DFT results

| compound | case | functional | remark | reaction energy (each species adsorbed separately) [eV] |
|---|---|---|---|---|
| decomposition of CH3OH* into CH3O* and H* over Ir(211) with MeCp preadsorbed at 1.6 × 10¹⁴ cm⁻² | 1.82 nm² cell | r2SCAN+rVV10//rev-vdW-DF2 | not checked against measurements | -0.86 |
| Langmuir–Hinshelwood step cyclo[CH(O)CHCHCH2CHCH](a) + O(a) → cyclo[CH(O)CHCHCHCHCH](a) + OH(a) over Rh(100) | - | rev-vdW-DF2 | not checked against measurements | -0.45 |